DFT results

Within r2SCAN-D4//PBE0-D3(BJ), the gas-phase reaction Zr(NEtMe)4 + H2O → Zr(NEtMe)3(OH) + HNEtMe (remark: not checked against measurements; the reactants first form a complex; the barrier from the reactants' complex may be much higher) is found to have an activation enthalpy at 298 K (one step, from separated reactants) of -33.5 kJ/mol.
Within PBE0-D3(BJ)//ωB97M-V, the gas-phase reaction Mo(NtBu)2(NMe2)2 + SiH4 → Mo(NtBu)2H(NMe2) + SiH3(NMe2) (remark: not checked against measurements; a lower saddle may have been missed) is found to have an activation enthalpy at 298 K (one step, from separated reactants) of 34.2 kJ/mol.
Within CCSD(T)//PBE0-D3(BJ), the gas-phase reaction Sr(OtBu)2 → Sr(OH)(OtBu) + Me2C=CH2 (remark: not checked against measurements) is found to have an activation enthalpy at 298 K (one step) of 254.4 kJ/mol.
Within CCSD(T)//PBE0-D3(BJ), the gas-phase reaction SiI3OCH(CH3)2 → CH3CHCH2 + SiI3OH (remark: the same calculation in ωB97M-V missed its lab check on main-group barriers) is found to have an activation enthalpy at 298 K (one step) of 224.7 kJ/mol.
the gas-phase reaction SiI3N(CH3)2 → CH3NCH2 + SiHI3 was studied in ωB97M(2)//PBE0-D3(BJ) (remark: the same calculation in ωB97M-V missed its lab check on main-group barriers), where its activation enthalpy at 298 K (one step) equals 301.9 kJ/mol.
the gas-phase reaction MoI4 + NH3 → MoI3(NH2) + HI was studied in PBE0-D3(BJ) (remark: not checked against measurements; the saddle lies below the separated products; the barrier from the reactants' complex may be much higher), where its activation enthalpy at 298 K (one step, from separated reactants) equals 62.1 kJ/mol and its activation entropy at 298 K and 1 bar (one step, from separated reactants) equals -125 J/(mol K).
Within PBE0-D3(BJ)//ωB97X-D3(BJ), the gas-phase reaction Al(CH3)3 + Si(OCH3)(OSiH3)3 → Al(OSi(OSiH3)3)(CH3)2 + C2H6 (second reactant: a molecular model of a methoxy group; surface modeled: silica) (remark: not checked against measurements) is found to have an activation enthalpy at 298 K (from separated reactants, singlet path) of 160.0 kJ/mol.
Within ωB97M-V//PBE0-D3(BJ), the gas-phase reaction InH2(OMe) → InH3 + HCHO (remark: not checked against measurements) is found to have an activation enthalpy at 298 K (one step) of 120.9 kJ/mol, a Gibbs energy of activation at 298 K and 1 bar (one step) of 124 kJ/mol, a Gibbs energy of activation at 500 K and 1 bar (one step) of 125 kJ/mol and a Gibbs energy of activation at 700 K and 1 bar (one step) of 126 kJ/mol.
the gas-phase reaction Te(NEt2)2 + H2O → Te(NEt2)(OH) + HNEt2 was studied in PBE0-D3(BJ) (remark: not checked against measurements; the barrier from the reactants' complex may be much higher), where its activation enthalpy at 298 K (one step, from separated reactants) equals 22.3 kJ/mol and its activation entropy at 298 K and 1 bar (one step, from separated reactants) equals -157 J/(mol K).
Within ωB97M(2)//PBE0-D3(BJ), the gas-phase reaction ZnH(NEt2) → ZnH(NHEt) + C2H4 (remark: not checked against measurements) is found to have an activation enthalpy at 298 K (one step) of 274.2 kJ/mol.
the gas-phase reaction Ge(hmds)2 + H2O → Ge(hmds)(OH) + SiMe3(NHSiMe3) (hmds: bis(trimethylsilyl)amido) was studied in ωB97M(2)//PBE0-D3(BJ) (remark: not checked against measurements; the barrier from the reactants' complex may be much higher), where its activation enthalpy at 298 K (one step, from separated reactants) equals 15.9 kJ/mol.
Within r2SCAN-D4//PBE0-D3(BJ), the gas-phase reaction SiH3(NiPr2) + NH3 → SiH3(NH2) + HNiPr2 (remark: not checked against measurements; the barrier from the reactants' complex may be much higher) is found to have an activation enthalpy at 298 K (one step, from separated reactants) of 103.1 kJ/mol.